Simulation summary

A sheet of WTe2 was studied in PBE, where its mean in-plane Young's modulus of the sheet equals 86.98 N/m.